Calculated properties

formula	space group	system	method	remark	vacuum work function [eV]
Au2In3	-	(0001) slab, ~13 Å thick, outermost In replaced by Sn	GGA-PBEsol	-	4.03
Fe2Al(001)	I41/amd	16.7 Å thick film	GGA-PBEsol	-	4.46
Ti3Ir2NiInAl2	Amm2	(010) surface, 18.7 Å film	HSE06 hybrid DFT	-	4.30
Pt2Au	-	(0001) slab, ~14 Å thick ({111} of the parent cubic lattice), outermost Pt replaced by Ir	HSE06 hybrid DFT	-	6.21
YScInAl(110)	F-43m	12.5 Å thick film	DFT-LDA	-	3.86
YAu2Al2	I4/mmm	(100) surface, 8.2 Å film	r2SCAN meta-GGA	-	4.24
ZrPdGe	P21/m	(010) surface, 5.9 Å film	GGA-PBEsol	-	4.27
Mg3RhGa2(010)	Immm	8.8 Å thick film	r²SCAN+SOC	-	4.20
PdAu2Zn6	C2/m	(001) surface, 7.8 Å film	HSE06 hybrid DFT	doubtful	4.50
FeSbSe(100)	P21/c	11.3 Å thick film	GGA-PBEsol	-	4.56
Sc2Cr2CSi2(100)	C2/m	8.5 Å thick film	vdW-DF-cx	-	3.41
Cu2InSn	Pmmn	(001) surface, 14.3 Å film	r2SCAN meta-GGA	-	3.98
Ni2CuAl4(11-20)	R3m	5.5 Å thick film	HSE06 hybrid DFT	-	4.37
MnNi3(0001)	P63/mmc	6.1 Å thick film	HISS	doubtful	4.20
CaMgBi	-	(100) slab, ~9 Å thick, indexed on the ordered crystal's axes	r2SCAN meta-GGA	-	3.67
FePd3Cu	Cmcm	(100) surface, 7.8 Å film	r²SCAN+rVV10	-	4.77
CoPtSi2	P21	(001) surface, 9.4 Å film	GGA-PBEsol	-	5.08
VSnS4	Imma	(110) surface, 9.8 Å film	TM	-	5.67
Sc2Zn(100)	I4/mmm	6.5 Å thick film	HSE06 hybrid DFT	-	3.32
PdCrO4(100)	I41md	9.5 Å thick film	GGA-PBEsol	-	6.02
ordered TiGe0.5Si1.5(110)	Pmm2	6.7 Å thick film	optPBE-vdW	-	4.09
Rh2In2Sn	P-3m1	(10-10) surface, 11.5 Å film	r2SCAN meta-GGA	-	4.50
InGaAlSb3	Amm2	(010) surface, 8.7 Å film	GGA-PBEsol	-	4.46
Mn2CrGeN(100)	I4/mcm	7.8 Å thick film	r2SCAN meta-GGA	doubtful	3.48
Ca5RhPd4(110)	P4/mmm	9.9 Å thick film	HSE06 hybrid DFT	-	3.00
L10 FeNi(110)	-	5.2 Å thick film	r2SCAN meta-GGA	-	4.68
Pd7SnGe2(100)	I4/mmm	8.0 Å thick film	rev-vdW-DF2	-	4.78
CaTaIr(100)	P4/nmm	6.7 Å thick film	BEEF-vdW	-	3.86
V2MoCr(110)	Fm-3m	6.3 Å thick film	MS0	-	4.76
BaCuBiAs(100)	P4/nmm	8.7 Å thick film	r2SCAN meta-GGA	doubtful	3.68
LaTa2Ru3(110)	P4/mmm	6.6 Å thick film	GGA-PBEsol	-	3.88
UCuBi2	P4/nmm	(100) surface, 9.0 Å film	HISS	not the ground state	4.08